Simulation summary

1. wurtzite GaN with Mg on 8.33% of the cation sites and Hf on 8.33% of the cation sites, stress-free, one quasi-random Ga40Mg4Hf4N48 cell: DFT-LDA (remark: not checked against measurements) static permittivity perpendicular to c (at fixed strain) 10.11, static permittivity along c (at fixed strain) 12.22
2. Ru(tmm)(CO)3 adsorbed on Ru(0001) precovered with 3.1 tmm per nm², 1.59 nm² cell, tmm: trimethylenemethane: rev-vdW-DF2 longest Ru-C bond length within the adsorbate 2.26 Å, longest C-C bond length within the adsorbate 1.44 Å, C-O bond length within the adsorbate 1.15 Å
3. ZnO in P6$_{3}$mc, 1/3[$\bar{1}$2$\bar{1}$0](10$\bar{1}$0) slip, between atomic planes 1.89 Å apart, under 3% tensile strain along the plane's normal, counting the work against that constant stress: HSE06 on r2SCAN geometries (remark: not checked against measurements) unstable stacking fault energy (relaxed only along the normal) 1176 mJ/m²
4. bismuth-doped ZrO$_{2}$ in the polar Pca2_1 phase, Bi on 18.8% of cation sites with compensating V_O on 4.69% of O sites, stress-free, one quasi-random Zr26Bi6O61 cell, single domain, axis 1 the long one and 3 along the polarization as counted from fluorite: HSE06 hybrid DFT (remark: not checked against measurements; a more distorted form of the stress-free polar phase is lower) piezoelectric constant e33 -0.95 C/m², piezoelectric constant e31 -2.23 C/m², piezoelectric constant e32 -2.55 C/m², piezoelectric constant e15 -0.38 C/m², piezoelectric constant e24 0.05 C/m²
5. 4-layer stack of BN in Ab Bc Cb Ac stacking, sites lettered from the bottom, anions in capitals: optB86b-vdW (remark: not checked against measurements) spacing between the facing atomic planes of layers 1 and 2 (from the bottom) 3.259 Å, spacing between the facing atomic planes of layers 2 and 3 (from the bottom) 3.268 Å, spacing between the facing atomic planes of layers 3 and 4 (from the bottom) 3.259 Å
6. free-standing θ-Al$_{2}$O$_{3}$(100) slab (C2/m) with 6 cation layers, indexed on a 11.8 × 2.9 × 5.6 Å cell, 2×1 cell, with 3 H2O taken up on each face per 33 Å² cell: PBEsol on r2SCAN+rVV10 geometries (remark: the same calculation in r2SCAN+rVV10 missed its lab check) surface energy (mean of both faces, relative to the crystal and free H2O at 0 K) -0.42 J/m², energy change from the bare film (per H2O taken up, negative if favorable) -0.779 eV
7. isolated neutral Ge–Rh atom pair, lowest electronic state found: scalar-relativistic r2SCAN energy of the next electron configuration found above the lowest (1.1 Å apart) 0.14 eV, energy of the next electron configuration found above the lowest (1.2 Å apart) 0.62 eV, energy of the next electron configuration found above the lowest (1.3 Å apart) 0.88 eV, energy of the next electron configuration found above the lowest (1.8 Å apart) 0.96 eV, energy of the next electron configuration found above the lowest (2 Å apart) 0.53 eV
8. amorphous InGaZnO4, O atom (bonded to 1 In and 2 Ga; 3.90 Å from the defect) at interstitial H (charge +1; as a hydroxyl; nearest metals Ga at 2.4 Å, Zn at 2.5 Å, Zn at 2.7 Å, Zn at 2.8 Å and Ga at 3.0 Å): r2SCAN meta-GGA (remark: not checked against measurements; a learned potential made the glass; without the cell's charged background, about 0.2 eV higher per unit of positive charge; with the core hole its sign may differ) initial-state O 1s binding-energy shift (relative to its element's mean in the defect-free film) 0.64 eV, initial-state O 1s binding-energy shift (relative to the same atom without the defect) 0.18 eV
9. Si(100)-(2×1), with one H on each dimer atom, Si atom (in C3H7Cl2Si; bonded to C and 2 Cl, and to Si of the surface) of the adsorbed product of the step Si-H* + Si(nPr)Cl3 → Si-Si(nPr)Cl2* + HCl, coverage 0.85 per nm²: r2SCAN ΔSCF on r2SCAN+rVV10 geometries (remark: its lab check passed, but had no case like this; the product may have lower forms) core-level Si 2p3/2 binding energy (from the vacuum level of the adsorbate-free surface, calibrated to one measured line) 106.17 eV, core-level Si 2p3/2 binding-energy shift (relative to the substrate's own line) 2.33 eV, initial-state part of the Si 2p3/2 shift (relative to the substrate's own line) 1.35 eV, final-state (screening) part of the Si 2p3/2 shift (relative to the substrate's own line) 0.98 eV
10. amorphous Si3N4 with 4.3 NH2 and 4.3 NH per nm², reaction N-H* + Ru(tmm)(CO)3 → N-Ru(CO)3(tmm·H)* (Ru(tmm)(CO)3 = tricarbonyl(trimethylenemethane)ruthenium) at a full inhibitor layer of dichlorodimethylsilane (bound by SiMe2Cl2 + H* → SiC2H6Cl* + HCl; 2.6 per nm²), 1.16 nm² cell, gas at 10 Pa: transition-state theory on optB88-vdW//r2SCAN+rVV10 (remark: not checked against measurements; from a constrained structure, not a true saddle; its edge-sharing tetrahedra may be unusually reactive; one patch of a glass that a learned potential made; the slab has a lower form; with estimated vibrations) Arrhenius activation energy of the reaction from the adsorbed state (250 °C) 2.63 eV, log10 of the rate constant of the reaction from the adsorbed state in s⁻¹ (250 °C) -12.2, log10 of the reverse rate constant in s⁻¹ (250 °C) 12.3, log10 of the forward rate per site in s⁻¹, ignoring the reverse reaction (250 °C) -19.6
11. a free-standing (0001) film of 4 cation layers cut from wurtzite (P63mc) AlN, 2×2 cell, with 3 × (OH⁻ added on the positive face and H⁺ added on the negative face) per 33 Å² cell: r2SCAN+rVV10 (remark: not checked against measurements) mean cation Bader charge in cation layer 1 (counted from the polarization's positive face) 2.44 e, mean cation Bader charge in cation layer 2 (counted from the polarization's positive face) 2.43 e, mean cation Bader charge in cation layer 3 (counted from the polarization's positive face) 2.41 e, mean cation Bader charge in cation layer 4 (counted from the polarization's positive face) 2.41 e
12. reaction RuF4* → RuF3* + F* on Al-terminated RuAl(100) precovered with 5.6 CH3 per nm², 1.07 nm² cell: harmonic transition-state theory on rev-vdW-DF2 (remark: this method missed its lab check on clean surfaces' barriers; the layer rearranges into a higher form than its reference, and a lower one may exist) log10 of the forward rate constant in s⁻¹ (200 °C) 6.2, log10 of the forward rate constant in s⁻¹ (300 °C) 7.4, log10 of the forward rate constant in s⁻¹ (400 °C) 8.4, log10 of the backward rate constant in s⁻¹ (300 °C, per site at unit coverages) -3.9
13. gas-phase dissociation SeCl(NEtMe) → Se(NEtMe) + Cl: CCSD(T)//ωB97X-D3(BJ) (remark: not checked against measurements) bond dissociation energy at 0 K 2.55 eV
14. clean GaAs(001)-β2(2×4), reaction 2 As (top layer) → As2(g) + a dimer vacancy (desorption of a group V dimer) at the two atoms of one dimer (bare As and bare As), the dimer is a top one, 2.55 nm² cell: ωB97M-V//r2SCAN+rVV10 (remark: not checked against measurements; for the first to leave a perfect terrace; no saddle was found) activation barrier 3.50 eV
15. wurtzite GaN with Gd on 8.33% of the cation sites, (0001) film at -3% biaxial strain, one quasi-random Ga44Gd4N48 cell: r2SCAN meta-GGA (remark: the same calculation in HSE06 missed its lab check; 4f levels left out) calculated band gap (counting any defect levels) 2.42 eV
16. gas-phase reaction ZnCl(OiPr) → Zn(OiPr) + Cl: ωB97M(2)//PBE0-D3(BJ) bond dissociation enthalpy at 298 K 437.3 kJ/mol
17. TaCl$_{5}$ on fluorinated monoclinic HfO$_{2}$($\bar{1}$11) with 18.3 F/nm², coverage 0.76 per nm², intact: rev-vdW-DF2//r2SCAN+rVV10 (remark: not checked against measurements; partly dissociated, with a bond stretched by over 18%; the surface is metastable, as it has a lower form; a bond of the surface opens) adsorption energy (negative if bound) -1.01 eV
18. Sn on In's site with added H near the interface of amorphous HfO2 on amorphous In2O3, 3.0 Å into the amorphous In2O3 from interface 1: r2SCAN meta-GGA (remark: one site in one model; the glass itself may hold the carrier; includes a wider rearrangement of the stack; the same calculation in HSE06 missed its lab check) transition level above valence band of amorphous In2O3 (+4/+2) 0.35 eV
19. CoSi2 in Fm-3m, Cu migration by the interstitial mechanism: r2SCAN meta-GGA Bader charge of Cu (at the transition state) 0.05 e, magnetic moment of Cu (at the transition state) 0.0 μB, relaxation volume (at the transition state) 13.5 Å³, shortest Cu-Si distance (at the transition state) 2.34 Å, shortest Cu-Co distance (at the transition state) 2.56 Å
20. L12 Al$_{3}$Sc in Pm$\bar{3}$m, substitutional Cu impurity at the Sc site (Cu$_{Sc}$): RPBE (remark: not checked against measurements) lowest principal value of the elastic dipole (positive if it expands the crystal) -2.1 eV, middle principal value of the elastic dipole (positive if it expands the crystal) -2.1 eV, highest principal value of the elastic dipole (positive if it expands the crystal) -1.0 eV
21. amorphous SiO$_{2}$ surface bearing 4.1 OH groups per nm², reaction Mo(cht)(CO)3 → Mo(cht)(CO)2* + CO (Mo(cht)(CO)3 = tricarbonyl(cycloheptatriene)molybdenum) at a full inhibitor layer of butylphosphonic acid (bound by BuPO3H2 + OH* → PC4H10O3* + H2O; 3.4 per nm²), less one molecule per cell,, 1.45 nm² cell: r2SCAN+rVV10 (remark: not checked against measurements; a spectator ligand has slipped on or left its metal; from a constrained structure, not a true saddle; one patch of a glass that a learned potential made; the slab has a lower form) transition-state energy (relative to the separated reactants) 1.53 eV, activation barrier (from the adsorbed state) 2.17 eV, shift of the transition-state energy by the inhibitor (inhibited less uninhibited surface, each at its best site) 0.85 eV
22. isolated neutral Mo–Lu atom pair, lowest electronic state found, head-on collision, by centre-of-mass energy: scalar-relativistic Hartree-Fock (remark: not checked against measurements) distance of closest approach (at 3000 eV) 0.518 Å
23. SF$_{6}$ on fluorinated β-Ga$_{2}$O$_{3}$(010) (2.9 terminal F and 8.7 bridging F per nm²), coverage 0.73 per nm², intact: ωB97M-V//r2SCAN+rVV10 (remark: not checked against measurements; the surface is metastable, as it has a lower form) adsorption energy (negative if bound) -0.43 eV
24. S vacancy with added 2 F near the interface of amorphous SiO2 on monolayer MoS2, 1.5 Å into the monolayer MoS2 from interface 1: r2SCAN+rVV10 (remark: one site in one model; one charge is only metastable; a nearby site is lower; a lower state of another sort isn't counted; the same calculation in HSE06 missed its lab check) transition level above valence band of monolayer MoS2 (+2/0) -0.21 eV, transition level above valence band of monolayer MoS2 (+1/0) -0.27 eV
25. gas-phase dissociative ionization e⁻ + Hguan → (CH3)2CHNHC(N(CH3)2)NC(CH3)2 + H⁺ + 2 e⁻, parent molecule: N,N'-diisopropyl-N'',N''-dimethylguanidine: B2GP-PLYP-D3(BJ)//ωB97X-D3(BJ) (remark: this method's mean absolute error is over its lab check's limit) thermochemical threshold energy at 0 K 17.31 eV
26. isolated neutral Ni–Br atom pair, lowest electronic state found, relative to the separate atoms: scalar-relativistic ωB97M-V (remark: not checked against measurements) interaction energy (0.6 Å apart) 868.5 eV, interaction energy (0.7 Å apart) 505.7 eV, interaction energy (0.8 Å apart) 292.2 eV, interaction energy (0.9 Å apart) 168.2 eV, interaction energy (1 Å apart) 99.98 eV, interaction energy (1.1 Å apart) 61.21 eV
27. amorphous multicomponent oxide with In, Ga and Zn cations in a mole ratio of 1:3:2, O atom (bonded to 2 Ga and 1 Zn; 2.63 Å from the defect) at an O vacancy (charge +2; the missing O was bonded to 2 In, 1 Ga and 1 Zn; nearest metals In at 2.1 Å, Ga at 2.2 Å, Zn at 2.5 Å, Zn at 3.6 Å and In at 3.6 Å): HSE06 on r2SCAN geometries (remark: such values missed their lab check; a learned potential made the glass) quadrupole coupling C_Q of ¹⁷O -3.13 MHz
28. gaseous SnHI3⁺, doublet, cation of: hydridotriiodotin: ωB97X-D3(BJ) largest I-Sn-I angle 113 degrees
29. delta′-Al3Li in Pm-3m: PBEsol + Boltzmann transport (remark: the same calculation in r2SCAN missed its lab check) electron mean free path at 295 K, as ρλ over the phonon-limited resistivity 17.1 nm, current-weighted electron mean free path at 295 K 18.2 nm
30. bare anatase TiO2(101), F atom (bonded to Ti of the surface) of reacted F2 (split into 2 × F (on Ti)), coverage 0.86 per nm²: r2SCAN ΔSCF on r2SCAN+rVV10 geometries (remark: its lab check passed, but had no case like this; other products may be lower) core-level F 1s binding energy (from the vacuum level of the adsorbate-free surface, calibrated to one measured line) 689.44 eV
31. ligand-exchange pathway from GeCl$_{4}$ + AlH(CH$_{3}$)$_{2}$ to GeHCl$_{3}$ + Al(CH$_{3}$)$_{2}$Cl in the gas phase: ωB97X-D3(BJ) Al-Cl distance (new bond in the second product) 2.11 Å, Al-Cl Mayer bond order (new bond in the second product) 1.14, Hirshfeld charge on the Al in the second product 0.58 e
32. non-crystalline In-Ga oxide of metal composition In:Ga = 1:1, O atom (bonded to 3 In and 1 Ga; to 2 In and 1 Ga without the defect; 3.55 Å from the defect) at interstitial H (charge +1; as a hydroxyl; nearest metals In at 2.7 Å, Ga at 2.7 Å, In at 2.7 Å, Ga at 2.8 Å and In at 2.9 Å): r2SCAN meta-GGA (remark: such values missed their lab check; a learned potential made the glass; includes a lasting rearrangement of the glass) quadrupole coupling C_Q of ¹⁷O -2.27 MHz, field-gradient asymmetry η 0.74